Simulation summary

BEEF-vdW predicts that Hf_Zr in Ir3ZrB4 (space group P63/m) (16.7% Hf) has a density of states within about 0.4 eV of the Fermi level of 0.277 states/eV per atom.
r2SCAN+D3(BJ) gives fluorite-type In2Au a density of states within about 0.4 eV of the Fermi level of 0.327 states/eV per atom.
r²SCAN gives v_Co[0] (site 5 of 6) in Cu2Co3 (space group Cm) (30-atom cell) a density of states within about 0.4 eV of the Fermi level of 0.739 states/eV per atom, a spin polarisation near the Fermi level of -62.72 %, a net spin moment of the cell of 31.79 μB and a largest spin moment on one atom of 1.977 μB.
r²SCAN gives a neutral In-on-Cr antisite in InCrFBr2 (space group P4/mmm) (30-atom cell) a density of states within about 0.4 eV of the Fermi level of 0.125 states/eV per atom, a net spin moment of the cell of 19 μB and a largest spin moment on one atom of 3.201 μB.